First-principles data

clean RuAl(110), Mg atom (bonded to 2 C, and to 2 Ru and 2 Al of the surface) of intact adsorbed MgCp2, coverage 1.00 per nm² by r²SCAN on r²SCAN+rVV10 geometries (remark: partly dissociated, with a bond stretched by over 18%; at best metastable, as a reacted form is lower) => Bader charge of Mg (ground state) 1.50 e, Bader charge of Mg (with the core hole, counting its charge) 1.25 e, adsorbate's gain of Bader electrons with the core hole (which overstates the charge transfer) 1.17
hexagonal boron nitride, O-Mg pair (O_N–Mg_B), at the measured lattice, charge 0, atom: Mg with 3 N at 1.88 to 2.18 Å and 1 O at 1.92 Å, part of the defect by r2SCAN meta-GGA => Bader charge of Mg (ground state) 1.62 e